wurtzite AlN in P63mc, Mg on Al's site next to Zn on Al's site, charge +1, spin 3/2, about C1 symmetry, nucleus: Al with 4 N at 1.87 to 1.91 Å, 1.91 Å from the atom with the most spin
functional: DD-PBE0 on HSE06 geometries
remark: the ground state is unsure; the isotropic part lacks core polarization
isotropic component of the aluminum-27 hyperfine interaction: -8.07 MHz
²⁷Al anisotropic hyperfine constant b (A∥ = a + 2b): 0.43 MHz